{"formula": "a-InGaZnO4 (low density, 5.53 g/cc)", "case": "O atom (bonded to 1 Ga and 2 Zn; 2.82 Å from the defect) at an O vacancy holding two H (charge 0; as two H on metals; the missing O was bonded to 1 Ga and 2 Zn; nearest metals Zn at 1.7 Å, Ga at 2.2 Å, Zn at 2.6 Å, Zn at 3.3 Å and Ga at 3.7 Å)", "xc": "LAK on r²SCAN geometries", "remark": "such values missed their lab check; a learned potential made the glass; includes a lasting rearrangement of the glass", "¹⁷O quadrupolar coupling constant C_Q [MHz]": 3.57}
{"formula": "amorphous multicomponent oxide with In, Ga and Zn cations in a mole ratio of 1:1:4", "case": "O atom (bonded to 3 Zn; to 4 Zn without the defect; 3.34 Å from the defect) at an O vacancy holding one H (charge -1; as H on metal; the missing O was bonded to 1 Ga and 2 Zn; nearest metals Zn at 1.6 Å, Zn at 1.7 Å, Zn at 2.1 Å, Zn at 2.2 Å and Zn at 3.3 Å)", "xc": "LAK on r²SCAN geometries", "remark": "such values missed their lab check; a learned potential made the glass; it may ionize in a larger cell; metals trap two of the electrons, and in HSE06 such forms are almost never as stable as charge +1; includes a lasting rearrangement of the glass", "¹⁷O quadrupolar coupling constant C_Q [MHz]": 3.97}
{"formula": "amorphous Ga-Zn-O with Ga:Zn = 2:1", "case": "O atom (bonded to 1 Ga and 2 Zn at 1.82 to 1.99 Å) (the lower in coupling of 2 such), quenched structure 1, no defects", "xc": "r2SCAN", "remark": "such values missed their lab check; a learned potential made the glass", "¹⁷O quadrupolar coupling constant C_Q [MHz]": -4.08, "quadrupolar asymmetry parameter ηQ": 0.86}
{"formula": "amorphous In-Ga-O with In:Ga = 1:5", "case": "O atom (bonded to 1 In and 2 Ga at 1.82 to 2.08 Å), quenched structure 1, no defects", "xc": "r2SCAN", "remark": "such values missed their lab check; a learned potential made the glass", "¹⁷O quadrupolar coupling constant C_Q [MHz]": 4.77, "quadrupolar asymmetry parameter ηQ": 0.89}